{"compound": "P in Si(001) at −1% strain under As at Δμ = 0 eV", "method": "DFT-r2SCAN", "Δμ at which the surface clears [eV]": -0.975, "mean surface stress ⟨f⟩ [N/m]": 1.85, "distance to the nearest phase boundary [eV]": 0.97, "energy of the segregated relative to the unsegregated state [eV]": -0.330}